DFT results

At the r2SCAN+rVV10 level, trigonal CsV<sub>2</sub>Br<sub>6</sub> in #162 shows an E<sub>f</sub> of -1.4 eV atom⁻¹.

At the r²SCAN level, the (110) surface of Ta2Mo3 in I4/mmm shows a vacuum work function of 4.6 eV.